{"formula": "ZrTiSi2", "sg": "Pmn21", "case": "(100) surface, 5.6 Å film", "xc": "WC", "DOS within ~0.2 eV of E_F [states/eV per atom]": 0.547}
{"formula": "RhNiAl2", "sg": "#123", "case": "(110) face, thickness t = 4.1 Å", "xc": "PBEsol", "DOS within ~0.2 eV of E_F [states/eV per atom]": 0.564}